Calculated properties

According to HSE06-D3(BJ)//r2SCAN+rVV10, the etch step (*N)2(*NH)SiH + HF(g) + NH3(g) → (*N)(*NH)SiHF + *NH + NH3(g) (HF breaking the Si-N back bond (to *N), with NH3 as the proton's relay) on β-Si3N4(0001) with 6.0 × 10¹⁴ Si-H and 6.0 × 10¹⁴ NH cm⁻² (1.50 nm² cell) (remark: not checked against measurements; a better way to the gas may need less) has an E_des of the gaseous product of 0.33 eV. At the HSE06-D3(BJ)//r2SCAN+rVV10 with a CCSD(T) cluster correction level, the etch step (*O)3SiF + HF(g) + H2O(g) → (*O)2SiF2 + *OH + H2O(g) (HF breaking the Si-O back bond, with H2O as the proton's relay; once the site has reacted with 1 HF) on bare α-quartz SiO2(0001), closed by siloxane bridges (1.44 nm² cell) (remark: not checked against measurements; a better way to the gas may need less) shows an E_des of the gaseous product of 0.44 eV.